{"compound": "rock-salt NbC", "space_group": "Fm-3m", "system": "at 10 GPa", "method": "PET-OMat-S (machine-learned potential)", "ΔH relative to the zinc blende (B3) phase [meV per atom]": -722.7}
{"compound": "TaGe", "space_group": "P63/mmc", "system": "at 4 GPa, started as wurtzite", "method": "DFT-LDA", "remark": "doubtful: it includes the strain energy of another functional's geometry", "ΔH relative to the zinc blende (B3) phase [meV per atom]": -779.9}
{"compound": "SnGe", "space_group": "P63/mmc, #194", "system": "at 6 GPa", "method": "revPBE", "remark": "doubtful", "ΔH relative to the zinc blende (B3) phase [meV per atom]": -9.26}